Simulation summary

compound; space group; method; result
Ra2BaNb2O8; C2/c; r²SCAN; "mass density 6.33 g/cm3; E_hull (compound itself excluded from the hull) 15 meV/atom; atomisation energy per atom 6.23 eV atom⁻¹"
ordered Ga0.2Al0.8P; Cmc21; HSE; "computed smallest direct gap 2.55 eV; computed electronic band gap Eg with SOC included 2.50 eV"